rutile-type SiO₂ (1 0 1) surface, 4.5 Å thick film
functional: PBE+D4
remark: doubtful: it includes the strain energy of another functional's geometry
surface energy γ: 1.28 J m-2
experimental value: SiO2 (amorphous): mean surface energy = 0.259 J/m² (296 K, surface in air, HF solution calorimetry)